According to PET-MAD-S 1.6 (machine-learned potential), MgZn₃Se₂Te₂ (space group #156) has a modulus of rigidity (Hill average) of 21.85 GPa, a Young's modulus (Voigt–Reuss–Hill average) of 56.83 GPa, an elastic stiffness coefficient c11 of 76.99 GPa, an elastic stiffness coefficient c12 of 32.29 GPa, an elastic stiffness coefficient c13 of 28.03 GPa and an elastic stiffness coefficient c33 of 97.79 GPa.
According to SevenNet-0 (machine-learned potential), L12 Ni₃Pd (space group #221) has a mean atomic volume of 12.1 Å³ per atom.
At the DFT (LDA) level, Sr2Au3Ge (space group R-3m) (remark: doubtful: it includes the strain energy of another functional's geometry) shows an E_f of -0.59 eV per atom.
At the PET-OMat-S+D3(BJ) (machine-learned potential) level, bismuthinite (bismuth sulphide) (remark: without LO-TO splitting) shows a maximum zone-center phonon frequency (no LO-TO splitting) of 296 cm⁻¹.
At the DFT (PBEsol) level, magnesium indium tin oxide (MgIn₂SnO₆) (space group #146) ([11̄00] axis strained by +1%, remaining dimensions unchanged) shows a static dielectric constant ε0 of 12.4.
At the DFT (r2SCAN) level, YNbN2 (space group R-3m) shows a density ρ of 7.102 g/cm³, a mean nearest-neighbor separation of 2.271 Å, a lattice constant a of 3.247 Å, a c lattice constant of 16.12 Å and a mean Nb-site bond distance (CN = 6) of 2.234 Å.
According to hybrid DFT (HSE06), Al3NP2 (space group P3m1) has a calculated direct gap Eg,dir of 0.904 eV.
At the DFT (LDA) level, TiTaAlC (space group P-3m1) (remark: doubtful: it includes the strain energy of another functional's geometry) shows an energy relative to the P63mc phase of 34.22 meV per atom.
According to DFT (PBEsol), Rb₂CsKAg₄Se₄ (space group #12) has a bulk elastic modulus of 32 GPa.
According to MVS, YScC (space group P2/m) has an average DOS within approximately ±0.2 eV of the Fermi level of 0.596 states/eV per atom.
According to hybrid DFT (HSE06), Al₂B₂P₃Sb (space group #160) has an electron effective mass of 0.36 m_e.
At the PET-MAD-S 1.6 (machine-learned potential) level, platinum palladium boride (Pt₂PdB) (space group #74) shows a mean atomic volume of 13.5 Å³ per atom.
According to DFT (PBEsol), Zr₃O₂S (space group #194) has a mean atomic volume of 13.5 Å³ per atom.
At the DFT (PBEsol) level, barium nickel arsenide (BaNiAs) (space group #187) shows an elastic stiffness coefficient c13 of 37.48 GPa, an elastic stiffness coefficient c33 of 108.3 GPa, an elastic stiffness coefficient c44 of 29.87 GPa, a Poisson's ratio (Voigt–Reuss–Hill average) of 0.310, a polycrystalline longitudinal elastic wave velocity vl of 4.098 km/s and a polycrystalline transverse sound velocity of 2.149 km/s.
At the DFT (LDA) level, GeSnSSe (space group #8) shows a Debye temperature (elastic) of 239.1 K.
Experimentally, unstrained Bi (rhombohedral, R-3m) has a highest zone-centre phonon of 90 cm⁻¹ (single crystal, 300 K, Raman scattering). According to DFT (LDA), rhombohedral elemental bismuth ((112̄0) in-plane biaxial strain of -0.8%) (remark: without LO-TO splitting) has a maximum zone-center phonon frequency (no LO-TO splitting) of 97 cm⁻¹.
According to hybrid DFT (HSE06), titanium yttrium nitride (TiY₃N₄) (space group #6) (remark: without LO-TO splitting) has a maximum zone-center phonon frequency (no LO-TO splitting) of 588 cm⁻¹.
At the GW (G₀W₀@r²SCAN) level, Li3BrICl (space group Cc) (+0.75% biaxial strain in the (100) plane) shows a calculated Eg of 7.02 eV.
At the r²SCAN+D3(BJ)-ATM level, indium gallium phosphide (InGa₆P₇) (space group #160) shows a mean atomic volume of 20.8 Å³ per atom.
According to hybrid DFT (HSE06), BaSrCrTaO₆ (space group #216) (P = 8 GPa) (remark: not the ground state) has a mean atomic volume of 12.1 Å³ per atom.
According to r²SCAN+SOC, In₂Al₂SbAs₃ (space group #115) (uniaxial strain ε = +1.5% along [001]) has a total energy per atom referenced to zero strain of 1.095 meV per atom and a uniaxial tensile stress (negative in compression) of 0.885 GPa.
According to DFT (LDA), L12 ZrRh₃ ((111) in-plane biaxial strain of +3.6%) (remark: without LO-TO splitting) has a maximum zone-center phonon frequency (no LO-TO splitting) of 214 cm⁻¹.
At the DFT (LDA) level, Pb₃SnSeTe₃ (space group #123) (remark: doubtful: it includes the strain energy of another functional's geometry) shows an E_f of -0.34 eV per atom.
At the r²SCAN+SOC level, Pb₅Se₄Te (space group #160) shows a calculated direct gap Eg,dir of 1.144 eV.